Simulation summary

titanium aluminum nitride TiAlN2 in I4_1/amd, no. 141, diffusion of the Si_N-V_N complex, an ordered alloy by PBEsol on r2SCAN geometries (remark: not checked against measurements) => solute-vacancy binding energy (positive if they attract) 0.62 eV
tungsten silicide WSi2 in I4/mmm, no. 139, La diffusion via vacancies, on Si's site, paired with a vacancy of Si by optB86b-vdW on r2SCAN geometries (remark: not checked against measurements; may not be converged with the cell's size) => solute-vacancy binding energy (positive if they attract) 2.44 eV